Calculations on the (110) face of TiAu2Cu (P4/mmm) (film thickness 8.4 Å) with PBEsol yield a surface energy of 1.52 J/m2.